When L21 Ni2ZrAl is calculated with r2SCAN meta-GGA, the resistivity at 300 K of a square wire 8 nm wide in r2SCAN is 63.7 μΩ cm.
When trigonal GaAlAs2 (space group P3m1, trigonal) is calculated with r²SCAN+rVV10, the formation energy is -0.51 eV per atom.